- Si: the Si(001) surface with 1 C, 3 O and 2 H added, structure ecd5b0: PBEsol E − E_initial -5.14 eV